Computed values

Within HSE06, Cs2NaAgCl6 (Fm-3m) is found to have a magnetic moment of 0.00 μB per atom.
Within PBE, CuGaF$_{6}$ (No. 14) is found to have a magnetic moment of 0.00 μB per atom.
Within HSE06, CsLi(BF$_{4}$)$_{2}$ (No. 148) is found to have a magnetic moment of 0.00 μB per atom.
TlSe (R-3m) was studied in r2SCAN, where its magnetic moment equals 0.00 μB per atom.